DFT results

Task: estimate the DFT (r2SCAN) result for tetragonal SrNd2B15H2 (space group I4/mmm, no. 139).
Answer: photon-energy span of the optically clear window above the lowest-lying plasmon mode 0.00 eV, spectral width of the hyperbolic region 0.00 eV, chroma 18, color coordinate L* 44, CIELAB a* -2 and b* value -18

Task: estimate the DFT (r2SCAN) result for hexagonal LiCuSb (space group P63mc, no. 186).
Answer: intraband plasma energy at the r2SCAN level 5.91 eV, 300 K resistivity of 8-nm-wide square nanowires calculated with the r²SCAN functional 25.2 uOhm cm, phonon contribution to the resistivity at 77 K (Ziman formula, r2SCAN meta-GGA) 3.95 uOhm cm, Drude mean free time of electrons at room temperature from the r2SCAN functional 6.7 fs, phonon-limited temperature coefficient of resistivity α (r2SCAN, 300 K) 0.353 % per K and resistivity anisotropy ρ_max/ρ_min (r2SCAN) 1.26

Q: What does DFT (r2SCAN) give for the (001) facet of orthorhombic NaZnSb (space group Pbca, no. 61)?
A: The VBM depth below vacuum is 2.7 eV.

Task: estimate the DFT (r2SCAN) result for the (110) facet of cubic LiCu2Sn (space group Fm-3m, no. 225).
Answer: work function Φ 4.2 eV

Q: What does DFT (r2SCAN) give for hexagonal KTaO2 (space group P63/mmc, no. 194)?
A: The bulk elastic modulus is 163 GPa.

Task: estimate the DFT (r2SCAN) result for orthorhombic Sc7Ni2Ga (space group Cmc21, no. 36).
Answer: net magnetic moment μ 0.3 μB/atom

Q: What does hybrid DFT (HSE06) give for triclinic Cu2Hg2Cd2In2SnS9 (space group P1, no. 1)?
A: The calculated minimum direct band gap is 1.27 eV.

Task: estimate the DFT (r2SCAN) result for tetragonal FeNi2Cu (space group P4/mmm, no. 123).
Answer: shear modulus 80 GPa and Young's modulus of elasticity 210 GPa

Task: estimate the hybrid DFT (HSE06) result for rhombohedral CaYTa2O3N3 (space group R3, no. 146).
Answer: static k value 112

Q: What does DFT (r2SCAN) give for BaSnF6 (space group R-3)?
A: The formation energy is -3.4 eV/atom.

Q: What does Boltzmann equation in PET-MAD, on a structure that the potential relaxed and DFT didn't give for trigonal ThCu2P2 (space group P-3m1, no. 164) (temperature: 300)?
A: The relative weight of the Wigner coherence term in κ_lat at room temperature (BTE with an ML interatomic potential) is 2.00 %, the four-phonon scattering fraction for heat-carrying phonons at room temperature (BTE, MLIP) is 21.0 %, the mean free path above which phonons carry half of the heat at room temperature (Boltzmann transport, machine-learned potential) is 19.9 nm, the lattice thermal conductivity κa at room temperature (Boltzmann transport, ML potential) is 6.65 W/(m K), the lattice thermal conductivity along the b axis at room temperature from the Boltzmann transport equation with a machine-learning potential is 6.65 W/(m K) and the κL along c at room temperature (MLIP-BTE) is 1.62 W/(m K).

Task: estimate the r2SCAN+rVV10 result for Hf7SiO16 (space group P1).
Answer: net magnetic moment μ 0.0 μB/atom